First-principles data

Formula	Symmetry	Case	Method	Computed smallest direct gap [eV]
ordered In₀.₂₅Al₀.₇₅P₀.₅Sb₀.₅	Cm, #8	+1% biaxial strain in the (001) plane	DFT-PBEsol	0.995